Simulation summary

Formula	Symmetry	Case	Method	Remark	Result
monoclinic ZnLa$_{2}$Si	P2$_{1}$/m, monoclinic	neutral antisite Zn on the La sublattice (next to 4 Si and 3 Zn), simulation box of 32 atoms	BEEF-vdW	-	density of states N(E) averaged over approximately E$_{F}$ ± 0.4 eV 0.963 states/eV per atom
ZrNi4Ga	F-43m	neutral Zr-on-Ni antisite, 24-atom cell	r2SCAN-L	-	density of states N(E) averaged over approximately E$_{F}$ ± 0.4 eV 0.726 states/eV per atom
tetragonal NbCs$_{2}$ClI$_{5}$	I4mm, tetragonal	Br-on-Cl substitution, 1 out of 4	LDA	-	density of states N(E) averaged over approximately E$_{F}$ ± 0.4 eV 0.786 states/eV per atom
hexagonal Al$_{2}$Ti	P6$_{3}$/mmc, hexagonal	-	optB88-vdW	-	density of states N(E) averaged over approximately E$_{F}$ ± 0.4 eV 0.507 states/eV per atom
tetragonal GaPt$_{4}$Si	P4/mmm, tetragonal	neutral antisite Si on the Pt sublattice, simulation box of 24 atoms	r2SCAN+SOC	-	density of states N(E) averaged over approximately E$_{F}$ ± 0.4 eV 0.323 states/eV per atom
orthorhombic Rh$_{6}$Zr$_{5}$Sc	Cmmm, orthorhombic	-	HSEsol	-	density of states N(E) averaged over approximately E$_{F}$ ± 0.4 eV 0.730 states/eV per atom
trigonal MoWNb$_{2}$Se$_{8}$	P3m1, trigonal	neutral vacant Nb site (site 2 of 2), simulation box of 36 atoms	HSE06	-	density of states N(E) averaged over approximately E$_{F}$ ± 0.4 eV 0.293 states/eV per atom
cubic Mn$_{7}$CaO$_{12}$	Im$\bar{3}$, cubic	-	PBEsol	not the ground state	density of states N(E) averaged over approximately E$_{F}$ ± 0.4 eV 0.354 states/eV per atom; spin polarization near the Fermi level -0.87 %; largest single-site spin moment (m$_{max}$) 3.418 μB
tetragonal Al$_{4}$InAu$_{3}$Ca$_{2}$	P$\bar{4}$m2, tetragonal	neutral interstitial In, simulation box of 30 atoms	r2SCAN	-	density of states N(E) averaged over approximately E$_{F}$ ± 0.4 eV 0.349 states/eV per atom
Pd5Si	Cmcm	Pb substituting for Si, 1 in 6	HSE06	-	density of states N(E) averaged over approximately E$_{F}$ ± 0.4 eV 0.443 states/eV per atom
monoclinic La$_{6}$GeTe$_{5}$	C2/m, monoclinic	Br-on-Te substitution (site 3 of 3), 1 out of 15	HSE06	-	density of states N(E) averaged over approximately E$_{F}$ ± 0.4 eV 0.435 states/eV per atom
WRh3	P63/mmc	Ti substituting for W, 1 in 6	HSE06	-	density of states N(E) averaged over approximately E$_{F}$ ± 0.4 eV 0.508 states/eV per atom
tetragonal YCaSe$_{2}$	P4/mmm, tetragonal	S-on-Se substitution (next to 4 Ca and 2 Y), x_S = 25%	HSE06	-	density of states N(E) averaged over approximately E$_{F}$ ± 0.4 eV 0.261 states/eV per atom
tetragonal NbTiCN	I4$_{1}$md, tetragonal	Ta-on-Nb substitution, 1 out of 8	HSE06	-	density of states N(E) averaged over approximately E$_{F}$ ± 0.4 eV 0.252 states/eV per atom
rhombohedral AgAu$_{2}$PdCa$_{4}$	R$\bar{3}$m, rhombohedral	neutral vacant Ag site, simulation box of 32 atoms	HSE06	-	density of states N(E) averaged over approximately E$_{F}$ ± 0.4 eV 0.472 states/eV per atom
monoclinic Mo$_{2}$Ti$_{3}$WC$_{6}$	C2/m, monoclinic	neutral vacant C site (next to 1 Mo, 3 Ti and 2 W), simulation box of 36 atoms	HSE06	-	density of states N(E) averaged over approximately E$_{F}$ ± 0.4 eV 0.277 states/eV per atom
tetragonal CuPt$_{5}$	P4/mmm, tetragonal	neutral interstitial C, simulation box of 24 atoms	r2SCAN+D3(BJ)	-	density of states N(E) averaged over approximately E$_{F}$ ± 0.4 eV 1.081 states/eV per atom
rhombohedral Co$_{3}$Y$_{2}$Ge	R$\bar{3}$m, rhombohedral	Zr-on-Y substitution, 1 out of 8	HSEsol+SOC	-	density of states N(E) averaged over approximately E$_{F}$ ± 0.4 eV 0.468 states/eV per atom
trigonal Al$_{9}$Cu$_{2}$Ni$_{2}$Pt$_{2}$	P3m1, trigonal	-	HSE12s	-	density of states N(E) averaged over approximately E$_{F}$ ± 0.4 eV 0.167 states/eV per atom
tetragonal Pt$_{2}$Ir$_{2}$La$_{2}$P$_{3}$	I$\bar{4}$m2, tetragonal	Se-on-P substitution (5-fold site), 1 out of 12	PBEsol	doubtful: it relaxed to a cell whose proportions differ from the given one's by over 8%	density of states N(E) averaged over approximately E$_{F}$ ± 0.4 eV 0.359 states/eV per atom
IrPd3Ni4Si8	Cm	neutral Ni vacancy (site 2 of 3), 32-atom cell	vdW-DF-C09	-	density of states N(E) averaged over approximately E$_{F}$ ± 0.4 eV 0.312 states/eV per atom
NiAs-type TiSe	P63/mmc	Al substituting for Ti, 1 in 18	PBEsol	-	density of states N(E) averaged over approximately E$_{F}$ ± 0.4 eV 0.648 states/eV per atom
trigonal Zn$_{8}$AgMg$_{3}$	P3m1, trigonal	neutral vacant Zn site (site 2 of 4), simulation box of 36 atoms	PBEsol	-	density of states N(E) averaged over approximately E$_{F}$ ± 0.4 eV 0.248 states/eV per atom
monoclinic TaZr$_{2}$HfSe$_{8}$	P2/m, monoclinic	-	vdW-DF3-opt2	-	density of states N(E) averaged over approximately E$_{F}$ ± 0.4 eV 0.313 states/eV per atom
Y2PtZn3	Pmm2	Al substituting for Zn (next to 2 Pt and 1 Zn), 1 in 24	r2SCAN	-	density of states N(E) averaged over approximately E$_{F}$ ± 0.4 eV 0.594 states/eV per atom
monoclinic InZr$_{2}$N	P2$_{1}$/m, monoclinic	O-on-N substitution, 1 out of 8	HISS	-	density of states N(E) averaged over approximately E$_{F}$ ± 0.4 eV 0.415 states/eV per atom
tetragonal InV$_{2}$	I4/mmm, tetragonal	-	HSE06	-	density of states N(E) averaged over approximately E$_{F}$ ± 0.4 eV 0.490 states/eV per atom; Voigt–Reuss–Hill shear modulus 93.67 GPa; isotropic Young's modulus in the Voigt–Reuss–Hill (VRH) scheme 232.0 GPa; elastic stiffness coefficient c$_{11}$ 254.7 GPa; elastic stiffness coefficient c$_{12}$ 131.2 GPa; elastic stiffness coefficient c$_{13}$ 91.27 GPa
monoclinic Nb$_{3}$B$_{4}$	C2/m, monoclinic	Al-on-B substitution (3-fold site), 1 out of 20	BEEF-vdW	-	density of states N(E) averaged over approximately E$_{F}$ ± 0.4 eV 0.310 states/eV per atom
WAu9Sn2	P1	close pair	PBEsol	-	density of states N(E) averaged over approximately E$_{F}$ ± 0.4 eV 0.404 states/eV per atom
rhombohedral Pt$_{2}$Te$_{3}$	R$\bar{3}$m, rhombohedral	S-on-Te substitution (site 1 of 3), x_S = 16.7%	rev-vdW-DF2	-	density of states N(E) averaged over approximately E$_{F}$ ± 0.4 eV 0.341 states/eV per atom
tetragonal Al$_{4}$Pd$_{3}$PtLa$_{2}$	P$\bar{4}$m2, tetragonal	-	r2SCAN+rVV10	-	density of states N(E) averaged over approximately E$_{F}$ ± 0.4 eV 0.687 states/eV per atom
triclinic SnGe$_{3}$Si	P1, triclinic	neutral antisite Sn on the Ge sublattice (next to 1 Si and 3 Sn), simulation box of 30 atoms	HSE06	-	density of states N(E) averaged over approximately E$_{F}$ ± 0.4 eV 0.037 states/eV per atom